Computed values

- CeNiBiH2 [P63/mmc]: r2SCAN resistivity times mean free path along worst axis 83.1 ×10⁻¹⁶ Ω m²
- intermetallic Cu₄AuZn [#11]: r2SCAN resistivity times mean free path along worst axis 10.7 ×10⁻¹⁶ Ω m²
- yttrium zinc sulfide (Y₈Zn₂S) [#12]: r2SCAN resistivity times mean free path along worst axis 189 ×10⁻¹⁶ Ω m²
- VWMo [I4mm]: r2SCAN resistivity times mean free path along worst axis 9.67 ×10⁻¹⁶ Ω m²
- intermetallic Ni₂Pd₆Au [#12]: r2SCAN resistivity times mean free path along worst axis 15.7 ×10⁻¹⁶ Ω m², spin polarisation of current 55 %
- intermetallic Y₂HfRh₃ [#164]: r2SCAN resistivity times mean free path along worst axis 13.4 ×10⁻¹⁶ Ω m²
- intermetallic Sc₆CoCu₅ [#71]: r2SCAN resistivity times mean free path along worst axis 20.1 ×10⁻¹⁶ Ω m²
- intermetallic ScVFe [#74]: r2SCAN resistivity times mean free path along worst axis 25.9 ×10⁻¹⁶ Ω m², spin polarisation of current 30 %
- intermetallic YMgAu₂ [#123]: r2SCAN resistivity times mean free path along worst axis 11.4 ×10⁻¹⁶ Ω m²
- intermetallic Sr₆Ag₅In [#71]: r2SCAN resistivity times mean free path along worst axis 22.3 ×10⁻¹⁶ Ω m²
- palladium zirconium germanide (Pd₂ZrGe) [#63]: r2SCAN resistivity times mean free path along worst axis 17.0 ×10⁻¹⁶ Ω m²
- Y₈GeP₃Te₃ [#166]: r²SCAN+rVV10 resistivity times mean free path along worst axis 54.6 ×10⁻¹⁶ Ω m²